In4Al2N3Sb3 (space group P3m1) by DFT-HSE06 => calculated band gap 0.00 eV
InGa2AlSb4 (space group Pmm2) by DFT-r2SCAN => calculated band gap 0.61 eV
SbTaAs2Cl2 (space group P3m1), at 8 gigapascals by DFT (LDA) => calculated band gap 0.00 eV
Zr2MoRu3Si3 (space group Amm2) by DFT-PBEsol => calculated band gap 0.00 eV
tetragonal PbTiO3 (space group P4mm), in the unit cell of BaTiO3 by GW (G₀W₀@PBE) => calculated band gap 3.37 eV
CrTiRu2O8 (space group P2/m), in the unit cell of WTiRu2O8 by LAK (remark: doubtful) => calculated band gap 0.00 eV
In2PBr, free-standing 2D crystal by HSE06@PBE (remark: doubtful: the k-points may have missed a band edge, or a crossing of bands) => calculated band gap 0.55 eV
MnTiCl6, sheet by PBE+D2 => calculated band gap 0.66 eV